First-principles data

AuCdSn2, (10-10) slab, ≈12-Å-thick layer, indices in the ordered crystal's lattice basis
functional: PW91
average DOS within approximately ±0.2 eV of the Fermi level: 0.387 states/eV per atom

BaSrCuO3 in Imm2, (010) surface, 6.0 Å film
functional: DFT-PBEsol
average DOS within approximately ±0.2 eV of the Fermi level: 0.360 states/eV per atom

PdNiAgIn2 in No. 156
functional: PW91
average DOS within approximately ±0.2 eV of the Fermi level: 0.515 states/eV per atom

bcc Fe in Im-3m, (110) surface, 4.0 Å film
functional: DFT-PBEsol
average DOS within approximately ±0.2 eV of the Fermi level: 1.199 states/eV per atom
spin polarisation near the Fermi level: -54.26 %
largest atomic spin magnetic moment: 2.599 μB